Task: estimate the r2SCAN ΔSCF on r2SCAN+rVV10 geometries result for a C atom (in C2H5OSb; bonded to 2 H, O and C) of the adsorbed product of the step O-H* + O-Sb(OEt)2* → (O)2Sb(OEt)* + EtOH (earlier: Sb(OEt)3 binds at O-H and loses OEt as EtOH) on amorphous SiO2 surface at a coverage of 4.1 OH per nm² (at a coverage of 0.69/nm²) (remark: not checked against measurements; one small patch, and a learned potential made the glass; the surface is metastable, as it has a lower form; the product may have lower forms).
Answer: initial-state part of the C 1s shift (relative to C bonded to 2 H, O and C in gaseous Sb(OEt)3) 0.40 eV